DFT results

We ran r²SCAN on S on the O site paired with a Hf vacancy defect in m-hafnium dioxide (remark: S_O–v_Hf can rearrange into a lower defect) and found that its metastable transition level above valence band (+2/+1) is 3.49 eV, its metastable transition level above valence band (-1/-2) is 2.19 eV, its metastable transition level above valence band (-2/-3) is 2.92 eV and its metastable transition level above valence band (-3/-4) is 2.28 eV.